bare (0001)-oriented ruthenium surface, S atom (in C4H9S; bonded to C, and to 3 Ru of the surface) of reacted BuSH (split into C4H9S (on Ru) and H (on Ru)), surface coverage 0.99 nm⁻² / RPBE ΔSCF on r²SCAN+rVV10 geometries (remark: not checked against measurements; other products may be lower) / core-level S 2p3/2 binding-energy shift (relative to S bonded to H and C in gaseous BuSH, after adding the adsorbate-free surface's work function) -1.35 eV
InGaZnO4 (P2/m), Li on Zn's site next to Zn on Ga's site, with its cations ordered, in its lowest form at each charge / HSE06 (remark: the supercell may bias an open shell's anisotropy; not checked against measurements) / lowest principal value of the defect elastic dipole, q = -1, Fermi energy at the valence-band maximum (expansion positive) 0.3 eV / P2 (principal elastic dipole components ordered P1 ≤ P2 ≤ P3, positive = expansive), q = -1, EF = E_VBM 2.5 eV / maximum principal elastic dipole, charge -1, EF − E_VBM = 0 (positive for expansion) 3.0 eV
reaction Rh(acac)* + H* → Rh* + Hacac* on Rh(211), Hacac: acetylacetone (enol), acac: acetylacetonate / RPBE//rev-vdW-DF2 (remark: the saddle is only one stage's, and another may be higher; DFT didn't follow the whole path) / E_act vs. separately adsorbed reactants 1.08 eV
methylated amorphous SiO2 (a model of SiOCH), with 2.8 Si-CH3 and 1.4 OH per nm², reaction O-[C4H12NSi]* + Ru(acac)3 → O-Ru(acac)2* + [C4H12NSi]acac (Ru(acac)3 = tris(acetylacetonato)ruthenium) at a full inhibitor layer of bis(dimethylamino)dimethylsilane (bound by SiMe2(NMe2)2 + H* → SiC4H12N* + C2H7N; 0.7 per nm²), 1.45 nm² cell / HSE06-D3(BJ)//r²SCAN+rVV10 (remark: not checked against measurements; a higher saddle may lie on the way; crowded by its periodic images; one patch of a glass that a learned potential made; the slab may have a lower form) / Ea from the adsorbed state 3.83 eV
gas-phase ligand exchange via proton transfer IrF6 + HN(CH3)2 → Ir(N(CH3)2)F5 + HF / PBE0-D3(BJ)//ωB97X-D3(BJ) (remark: the same calculation in ωB97M-V missed its lab check on activation energies; strong spin-orbit coupling is left out) / enthalpy of activation at 298 K relative to the separated reactants on the quartet path 27.0 kJ mol⁻¹
ferroelectric orthorhombic hafnium oxide, Ag interstitial (Ag_i) / DD-RSH-CAM (remark: a further charge may be stable; a lower state may be missing; the carriers may be the host's own; this method missed its lab check) / highest thermodynamically stable charge state 3 e / lower end of the stable charge-state range -1 e
gas-to-solid reaction forming one Mo(s) from MoF5(g) and 5/3 NH3(g), with 5/6 N2(g) and 5 HF(g) as by-products / r²SCAN+rVV10//rev-vdW-DF2 (remark: this method missed its lab check, putting depositions too far uphill) / reaction energy from total electronic energies 2.51 eV / Gibbs free energy change at 200 °C for gaseous reactants and products each at 1 bar 0.46 eV / Gibbs free energy change at 300 °C for gaseous reactants and products each at 1 bar 0.07 eV / Gibbs free energy change at 400 °C for gaseous reactants and products each at 1 bar -0.32 eV
initially bare Si(100), with buckled dimers (p(2×2)), after adding 10.2 Cl per nm², one impact of a neutral 25 eV Ar atom, incident along the normal, aimed at a point 0.1 Å from the middle of the widest gap between the top atoms, on a line that passes 0.29 Å from Cl 1.1 Å below the top and 0.60 Å from Si 3.0 Å below the top, slab at 0 K / r²SCAN molecular dynamics (remark: one trajectory, not a mean) / kinetic energy of the atoms remaining in or on the target in the last MD frame (462 fs) 5.59 eV / end-of-run PE gain (after 462 fs) 11.09 eV / accumulated damping loss E_damp to the surrounding solid at the last time step (t = 462 fs) 7.65 eV